Simulation summary

Ba<sub>2</sub>Pd<sub>3</sub>PtSb<sub>4</sub> in No. 115 was studied in DFT (r2SCAN), where its real dielectric function ε<sub>1</sub>(633 nm) equals -3.4 and its imaginary relative permittivity (2nk) at 633 nm equals 9.2.
Within DFT (r2SCAN), ScPtGa5 in P4/mmm is found to have a real dielectric function ε<sub>1</sub>(633 nm) of 0.59 and an imaginary relative permittivity (2nk) at 633 nm of 26.
Within DFT (r2SCAN), AgAu6Al2 in Amm2 is found to have an imaginary dielectric function ε<sub>2</sub> (interband only) at 0.5 eV of 89, an imaginary dielectric function ε<sub>2</sub> (interband only) at 0.75 eV of 76, an imaginary dielectric function ε<sub>2</sub> (interband only) at 1 eV of 42, an imaginary dielectric function ε<sub>2</sub> (interband only) at 1.25 eV of 35, an imaginary dielectric function ε<sub>2</sub> (interband only) at 1.5 eV of 31 and an imaginary dielectric function ε<sub>2</sub> (interband only) at 2 eV of 16.
Within DFT (r2SCAN), AuEu<sub>2</sub>In<sub>4</sub>Pd in No. 38 is found to have a mean atoms-in-molecules (AIM) charge on Eu of 1.28 e, a mean atoms-in-molecules (AIM) charge on Pd of -1.07 e, a mean atoms-in-molecules (AIM) charge on Au of -1.31 e and a mean atoms-in-molecules (AIM) charge on In of -0.05 e.
AsIrY in No. 189 was studied in DFT (r2SCAN), where its V/N equals 18.2 Å3/atom.
Within DFT (r2SCAN), La2Zn2Sn in P4/mbm is found to have a V/N of 25.7 Å3/atom.
Pt<sub>3</sub>RhTi in No. 12 was studied in DFT (r2SCAN), where its absorption cross section per particle volume (C<sub>abs</sub>/V) for a small sphere immersed in water, 400 to 700 nm equals 8.0 μm²/μm³ and its absorption cross section per particle volume (C<sub>abs</sub>/V) for a small sphere immersed in water, 700 to 1350 nm equals 3.1 μm²/μm³.
AgCIrLa<sub>2</sub> in No. 123 was studied in DFT (r2SCAN), where its D(E<sub>F</sub>) equals 0.36 per eV per atom.
Within r²SCAN+rVV10 shifted to the HSE06 gap, C<sub>10</sub>H<sub>16</sub>MgO<sub>14</sub> in No. 10 is found to have a real part of the refractive index at 589 nm with the electric field 4° off the a axis of 1.45, an index of refraction at 589 nm almost perpendicular to the ab-plane of 1.81 and an index of refraction for b-polarized light (589 nm) of 1.82.
HgAsO3 in P-31m was studied in r²SCAN shifted to the HSE06 gap, where its static refractive index n(0) equals 2.01, its high-frequency dielectric constant ε<sub>∞</sub> equals 4.03, its real refractive index (589 nm) equals 2.09, its birefringence in the long-wavelength limit equals 0.254, its birefringence at 589 nm equals 0.348 and its absorption threshold for vertical transitions at α = 1 μm⁻¹ equals 2.89 eV.
Within DFT (r2SCAN), La2MnCuN in P4/mmm is found to have a real dielectric function ε<sub>1</sub>(633 nm) of 0.52 and an imaginary relative permittivity (2nk) at 633 nm of 14.
Au<sub>3</sub>Mn in No. 139 was studied in DFT (r2SCAN), where its imaginary dielectric function ε<sub>2</sub> (interband only) at 3 eV equals 11 and its imaginary dielectric function ε<sub>2</sub> (interband only) at 5 eV equals 6.2.